We ran PBEsol ΔSCF on r2SCAN+rVV10 geometries on a C atom (in C2H4O2; bonded to 3 H and C) of reacted acetic acid (turned into C3H7O2 (with CH3 from the slab, on Si)) on (101) face of alpha-cristobalite SiO2 with 2.4 O-bound trimethylsilyl groups and 2.4 OH groups per square nanometre (adsorbed at an areal density of 0.61/nm²) (remark: its lab check passed, but had no case like this; one of several forms of this termination; other products may be lower) and found that its core-level C 1s binding energy (from the vacuum level of the adsorbate-free surface, calibrated to one measured line) is 289.82 eV. We ran RPBE ΔSCF on r2SCAN+rVV10 geometries on a C atom (in C2H6Al; bonded to 3 H and Al, and to Mo of the surface) of the adsorbed product of the step AlMe3 → AlMe2* + Me* on clean Mo(110) surface (adsorbed at an areal density of 0.89/nm²) (remark: its lab check passed, but had no case like this; the product may have lower forms) and found that its core-level C 1s binding energy (from the Fermi level, calibrated to one measured line) is 283.51 eV. When a C atom (in C9H15Pt; bonded to 3 H and Pt; C-Pt 2.05 Å) of the adsorbed product of the step Pt(MeCp)Me3 → C9H15Pt* + H* (Pt(MeCp)Me3 dissociates at a C-H bond of the ring's methyl) on clean Ir(111) surface (adsorbed at an areal density of 0.98/nm²) is calculated with r2SCAN ΔSCF on r2SCAN+rVV10 geometries (remark: its lab check passed, but had no case like this; the product may have lower forms; a charge-transfer final state, so the main line may lie higher), the core-level C 1s binding energy (from the Fermi level, calibrated to one measured line) is 284.10 eV. When a C atom (bonded to 3 H and C; 2.5 Å above the adsorbate-free surface's top heavy atom; one of 2 alike) of intact adsorbed AlEt3 on clean α-Al2O3(0001) surface (adsorbed at an areal density of 0.73/nm²) is calculated with r2SCAN ΔSCF on r2SCAN+rVV10 geometries (remark: its lab check passed, but had no case like this; at best metastable, as a reacted form is lower), the core-level C 1s binding energy (from the vacuum level of the adsorbate-free surface, calibrated to one measured line) is 290.15 eV. When a C atom (in C8H8O2Ru; bonded to 2 H and 2 C; one of 2 alike) of reacted tricarbonyl(1,3-cyclohexadiene)ruthenium (split into C8H8O2Ru (on Cu) and CO (on Cu)) on clean Cu(111) surface (adsorbed at an areal density of 1.14/nm²) is calculated with PBEsol ΔSCF on r2SCAN+rVV10 geometries (remark: its lab check passed, but had no case like this; other products may be lower; the hole is probably overscreened in this small cell; a charge-transfer final state, so the main line may lie higher), the core-level C 1s binding energy (from the Fermi level, calibrated to one measured line) is 284.91 eV. We ran HSE06 ΔSCF on r2SCAN+rVV10 geometries on a C atom (bonded to 2 H and 2 C) of intact adsorbed (3-dimethylaminopropyl)dimethylindium on bare amorphous InGaZnO4 (coverage 0.86 per nm²) (remark: its lab check passed, but had no case like this; one small patch, and a learned potential made the glass; partly dissociated, with a bond stretched by over 18%; at best metastable, as a reacted form is lower) and found that its core-level C 1s binding energy (from the vacuum level of the adsorbate-free surface, calibrated to one measured line) is 290.87 eV. We ran PBEsol ΔSCF on r2SCAN+rVV10 geometries on a C atom (in C3H9Si; bonded to 3 H and Si; one of 3 alike) of the adsorbed product of the step SiMe3(NMe2) → SiMe3* + NMe2* on bare monoclinic ZrO2(-111) (coverage 0.75 per nm²) (remark: its lab check passed, but had no case like this; the product may have lower forms) and found that its core-level C 1s binding energy (from the vacuum level of the adsorbate-free surface, calibrated to one measured line) is 289.41 eV. When a C atom (bonded to 4 F) of intact adsorbed CF4 on hydroxylated monoclinic HfO2(-111), with 2.3 terminal OH and 2.3 bridging OH per nm² (coverage 0.76 per nm²) is calculated with r2SCAN ΔSCF on r2SCAN+rVV10 geometries (remark: its lab check passed, but had no case like this; less sure, as electrons probably drifted into a level that the hole pulls down), the core-level C 1s binding energy (from the vacuum level of the adsorbate-free surface, calibrated to one measured line) is 300.96 eV. When a C atom (in C7H6O; bonded to 3 C) of reacted benzaldehyde (inserted into a surface Si-Si bond) on (2×1)-reconstructed Si(100) surface with one Si–OH and one Si–H per dimer, all Si–OH on the same side of the row (adsorbed at an areal density of 0.85/nm²) is calculated with HSE06 ΔSCF on r2SCAN+rVV10 geometries (remark: its lab check passed, but had no case like this; other products may be lower), the core-level C 1s binding energy (from the vacuum level of the adsorbate-free surface, calibrated to one measured line) is 289.16 eV. We ran PBEsol ΔSCF on r2SCAN+rVV10 geometries on a C atom (bonded to 3 H and C) of intact adsorbed EtSH on clean Rh(111) surface (adsorbed at an areal density of 1.01/nm²) (remark: its lab check passed, but had no case like this; at best metastable, as a reacted form is lower; the hole is probably overscreened in this small cell) and found that its core-level C 1s binding energy (from the Fermi level, calibrated to one measured line) is 284.97 eV. We ran r2SCAN ΔSCF on r2SCAN+rVV10 geometries on a C atom (in C2H5; bonded to 3 H and C) of reacted GaEt3 (split into C4H10Ga (on Ru) and C2H5 (on Ru)) on (2×2)-O/Ru(0001) (0.25 ML, hcp hollow) (adsorbed at an areal density of 0.99/nm²) (remark: its lab check passed, but had no case like this; other products may be lower) and found that its core-level C 1s binding energy (from the Fermi level, calibrated to one measured line) is 283.73 eV. We ran RPBE ΔSCF on r2SCAN+rVV10 geometries on a C atom (in C4H10AlO; bonded to 3 H and Al) of reacted AlMe2(OiPr) (split into C4H10AlO (on Ni and Si) and CH3 (on Si)) on pristine (010) facet of Pnma NiSi (smallest lattice constant b) (adsorbed at an areal density of 0.44/nm²) (remark: its lab check passed, but had no case like this; the thin slab distorts; the surface is metastable, as it has a lower form; other products may be lower) and found that its core-level C 1s binding energy (from the Fermi level, calibrated to one measured line) is 283.41 eV. When a C atom (in C2H11AlHfN3; bonded to 3 H and Al; C-Al 2.00 Å) of the adsorbed product of the step Hf-N-H* + AlMe3 → Hf-N-AlMe2* + CH4 (earlier: HfCl4 binds at N-H and loses Cl as HCl, then NH3 replaces the grafted group's Cl with NH2, releasing HCl (three times)) on β-Si3N4(0001) with 6.0 NH2 and 6.0 NH per nm² (coverage 0.67 per nm²) is calculated with r2SCAN ΔSCF on r2SCAN+rVV10 geometries (remark: its lab check passed, but had no case like this; the product may have lower forms), the core-level C 1s binding energy (from the vacuum level of the adsorbate-free surface, calibrated to one measured line) is 287.06 eV. When a C atom (in C4H12HfN2; bonded to 3 H and N; C-N 1.47 Å; one of 3 alike) of the adsorbed product of the step Hf(NMe2)3* → Hf(NMe2)2* + NMe2* (earlier: Hf(NMe2)4 dissociates at its bond to NMe2) on pristine (10-10)-oriented slab of wurtzite-phase ZnO (adsorbed at an areal density of 0.75/nm²) is calculated with HSE06 ΔSCF on r2SCAN+rVV10 geometries (remark: its lab check passed, but had no case like this; the product may have lower forms), the core-level C 1s binding energy (from the vacuum level of the adsorbate-free surface, calibrated to one measured line) is 290.70 eV. When a C atom (bonded to 3 H and Si, and to Ta of the surface; one of 2 alike) of intact adsorbed SiMe3(NHSiMe3) on bare cubic TaN(100), distorted (coverage 0.65 per nm²) is calculated with PBEsol ΔSCF on r2SCAN+rVV10 geometries (remark: its lab check passed, but had no case like this; the thin slab distorts; the surface is metastable, as it has a lower form; the slab is probably too thin, so it may be 0.4 eV off; at best metastable, as a reacted form is lower; the hole is probably overscreened in this small cell), the core-level C 1s binding energy (from the Fermi level, calibrated to one measured line) is 285.30 eV. When a C atom (bonded to 3 H and C; one of 3 alike) of gaseous tert-butylhydrazine (tBuNHNH2) (in the isolated-molecule limit) is calculated with HSE06 ΔSCF on r2SCAN+rVV10 geometries, the core-level C 1s binding energy (from the vacuum level, calibrated to one measured line) is 290.23 eV and the core-level C 1s binding-energy shift (relative to C bonded to 4 H in gaseous CH4) is -0.61 eV.